Simulation summary

dissociation of HfCl₄* into HfCl₃* and Cl* on the Si-terminated HfSi(210) surface (lattice parameters b < c < a) by RPBE//rev-vdW-DF2 (remark: this method puts whole depositions too far uphill) -> reaction energy at infinite separation of the adsorbed species -0.21 eV
tetragonal (P42/nmc) HfO2 with Ce on 37.5% of the cation sites, stress-free, one quasi-random Hf20Ce12O64 cell by HSE06 (remark: the same calculation in r2SCAN+rVV10 missed its lab check; the tetragonal cell is distorted, and is tetragonal only on average) -> average clamped static dielectric constant 30.7, lowest principal clamped static permittivity ε^S 24.4, intermediate principal static dielectric constant (strain-clamped) 32.5, greatest principal value of the static relative permittivity tensor at zero strain change 35.3
Ta₂Si (space group I4/mcm) by r²SCAN + defect scattering theory (remark: not checked against measurements; this defect holds the excess only below a site fraction of about 5e-21 at 400 °C; spin-orbit coupling would change it) -> ρ0 per at.% excess Si (dilute limit, Ta vacancies) 175 micro-ohm cm
clean Si0.25Ge0.75(001)-2×1, band of the Si-Si stretch of SiH2 bonded to two Si (mixed with the Si-Si stretch of SiH3 bonded to Si; motion of the slab's own bonds; one mode per cell) at the reacting site after the step Si2H6(g) → Si2H5* + H* (at the two atoms of one dimer (bare Si and bare Si)), slab model with a cell area of 2.5 nm² by rev-vdW-DF2 (remark: the product may have lower forms) -> average length of the stretching bonds 2.347 Å